r2SCAN on HSE06 geometries gives Zn on Al's site in wurtzite AlN (P63mc) (charge +1, spin 1, about Cs symmetry, nucleus: N with 4 Al at 1.88 to 1.91 Å, 2.98 Å from the atom with the most spin, mean of 3 alike) (remark: in a test radical the isotropic part was over 25% off the all-electron value) an isotropic ¹⁴N hyperfine coupling a of 1.52 MHz and an axial ¹⁴N hyperfine coupling b (A∥ = a + 2b) of 1.42 MHz.
DD-PBE0 on HSE06 geometries predicts that the C-H pair (C_B–H_i) in c-boron nitride (charge +1, spin 1/2, about C3v symmetry, nucleus: N with 1 C at 1.44 Å and 3 B at 1.57 to 1.62 Å, 1.44 Å from the atom with the most spin, mean of 3 alike) has an isotropic ¹⁴N hyperfine coupling a of -3.17 MHz, an axial ¹⁴N hyperfine coupling b (A∥ = a + 2b) of 2.39 MHz, a quadrupole coupling eQVzz/h of ¹⁴N of 2.73 MHz and a net spin on the atom (in its Voronoi cell) of 0.023 electrons.
DFT-HSE06 predicts that the C-Hf pair (C_Si–Hf_Si) in β-trisilicon tetranitride (No. 176) (charge -1, spin 1/2, about Cs symmetry, nucleus: N with 1 C at 1.46 Å and 2 Si at 1.74 to 1.78 Å, 1.46 Å from the atom with the most spin, mean of 2 alike) has an isotropic ¹⁴N hyperfine coupling a of 1.16 MHz, an axial ¹⁴N hyperfine coupling b (A∥ = a + 2b) of 3.00 MHz, a net spin on the atom (in its Voronoi cell) of 0.059 electrons and a net p spin on the atom (in its PAW sphere) of 0.017 electrons.
DFT-HSE06 gives the Be-In pair (Be_Ga–In_Ga) in wurtzite gallium(III) nitride (No. 186) (charge 0, spin 1/2, about C1 symmetry, nucleus: N with 4 Ga at 1.95 to 1.96 Å, 2.98 Å from the atom with the most spin) an isotropic ¹⁴N hyperfine coupling a of 4.12 MHz, an axial ¹⁴N hyperfine coupling b (A∥ = a + 2b) of 2.53 MHz, a quadrupole coupling eQVzz/h of ¹⁴N of 0.23 MHz, a field-gradient asymmetry η of 0.33, a net spin on the atom (in its Voronoi cell) of 0.044 electrons and a net s spin on the atom (in its PAW sphere) of 0.002 electrons.